Simulation summary

| Formula | Space group | Case | Functional | Remark | Result |
|---|---|---|---|---|---|
| HfNiSi | F-43m | +2.25% uniaxial strain along [001], other dimensions held | RPBE | without LO-TO splitting | highest Γ-point phonon frequency 289 cm⁻¹ |
| C8Si7Sn | No. 8 | +3% shear strain between [001] and [010] | r2SCAN meta-GGA | - | harmonic mean of the directional hole effective masses 0.689 m₀; strain energy E_s 5.559 meV atom⁻¹; shearing stress 5.410 GPa |